Calculated properties

| Crystal | Functional | Radius of the largest interstitial hole, to the nearest nucleus [Å] |
|---|---|---|
| the asymmetric 22.6° grain boundary (13 -11 3)/(7 13 -9) (Σ13) in fcc Ir | r²SCAN | 2.28 |